{"compound": "Ag3Ni3Sn2", "space_group": "Pm", "method": "PBEsol", "crystal density [g/cm^3]": 10.01, "average nearest-neighbor distance [Å]": 2.597, "lattice constant a [Å]": 5.379, "lattice constant b [Å]": 4.255, "unit-cell parameter c [Å]": 5.432, "conventional unit cell angle β [°]": 100.4}
{"compound": "Cs2NbO6Sb", "space_group": "P4/mmm", "method": "SCAN", "remark": "doubtful: it includes the strain energy of another functional's geometry", "E_form [eV per atom]": -2.00}